Calculated properties

Crystal & Space group & lab value & Method & Remark & Formation energy [eV per atom] \\
\hline
Zr$_{3}$RhIn$_{3}$Ge$_{2}$ & P-62m, hexagonal & - & DFT-LDA & doubtful: it includes the strain energy of another functional's geometry & -0.51 \\
MgCdZn$_{4}$Se$_{4}$STe & P1, triclinic & - & WC & doubtful: it includes the strain energy of another functional's geometry & -0.71 \\
MgSnCl6 & R-3 & - & GGA-PBEsol & - & -1.29 \\
CuAuZnGeSe4 & I-4 & - & HSE & - & -0.38 \\
HfTiAsP & P-6m2 & - & MACE-MPA-0 (machine-learned potential) & - & -1.14 \\
marcasite-type OsP2 & Pnnm & formation enthalpy = -33 kcal/mol (298 K) & BLYP & doubtful: it includes the strain energy of another functional's geometry & -0.41 \\
HfSn$_{2}$S$_{5}$Se & P3m1, trigonal & - & r²SCAN+D3(BJ)+SOC & - & -0.99 \\
SnHf2S2Se4 & C2 & - & HSE & doubtful: it includes the strain energy of another functional's geometry & -1.15 \\
VCoSi & F-43m, cubic & - & AM05 & - & -0.63 \\
CdZn2S2Se & Cmc21 & - & GGA-PBEsol & - & -0.72 \\
SrMg$_{6}$Al$_{2}$ & P4/mmm, tetragonal & - & HSE & doubtful: it includes the strain energy of another functional's geometry & -0.08 \\
Tl2NiBr5 & I4mm & - & GGA-PBEsol & - & -0.67 \\
LaLu$_{2}$Zn & P4mm, tetragonal & - & N12 & - & -0.12 \\
Hf$_{2}$NbVN$_{2}$ & Pm, monoclinic & - & revTPSS & doubtful: it includes the strain energy of another functional's geometry & -1.09 \\
Cd$_{2}$SnSiAs$_{4}$ & I-4, tetragonal & - & r²SCAN+SOC & doubtful: it includes the strain energy of another functional's geometry & -0.20 \\
Al$_{4}$AsS$_{3}$ & I4/mmm, tetragonal & - & optPBE-vdW & - & -0.63 \\
RbC$_{2}$N$_{2}$Br & C2/m, monoclinic & - & WC & - & 0.09 \\
LaCuSn$_{3}$ & I4mm, tetragonal & - & DFT-LDA & doubtful: it includes the strain energy of another functional's geometry & -0.37 \\
Pb6SSe3Te2 & Pmm2 & - & DFT-LDA & doubtful: it includes the strain energy of another functional's geometry & -0.43 \\
In$_{5}$Ga$_{3}$Sb$_{8}$ & I-4m2, tetragonal & - & GGA-PBEsol & - & -0.07 \\
K$_{2}$Au$_{2}$Se$_{3}$S & Amm2, orthorhombic & - & SevenNet-0 (machine-learned potential) & - & -0.61 \\
Y$_{2}$Ti$_{2}$SiGe & Imma, orthorhombic & - & r²SCAN+SOC & - & -0.76 \\
SnGe4C & P3m1 & - & GGA-PBEsol & - & 0.53 \\
Pd2MgCu3 & P4/mmm & - & GGA-PBEsol & - & -0.13 \\
Ta$_{5}$Co & C2/m, monoclinic & - & PET-OMat-S (machine-learned potential) & - & -0.03 \\
ScAgCd$_{2}$ & Fm-3m, cubic & - & r²SCAN & - & -0.22 \\
Hf2ZrRh & P4/mmm & - & HSE & doubtful: it includes the strain energy of another functional's geometry & -0.52 \\
Cd2LaZn3 & P6/mmm & - & r²SCAN-L & - & -0.22 \\
KAlO3 & P4mm & - & HSE & - & -1.31 \\
ZnSnBi$_{2}$ & I-42d, tetragonal & - & GGA-PBEsol & - & 0.11 \\
Ti$_{6}$In$_{2}$O & P-3m1, trigonal & - & GGA-PBEsol & - & -0.81 \\
Pt$_{3}$Rh & P6$_{3}$/mmc, hexagonal & - & r²SCAN & - & 0.06 \\